First-principles data

- Cs₂TiMoN₄ (cesium titanium molybdenum nitride) (F4̄3m): GGA-PBE formation energy -0.74 eV/atom
- BaGdTh₂As₄ (barium gadolinium thorium arsenide) (Imma): r2SCAN+rVV10 volumetric mass density 7.67 g/cc, decomposition energy (negative if stable) 60 meV/atom, energy of cohesion 5.51 eV/atom, density of states at the Fermi level 0.26 per eV per atom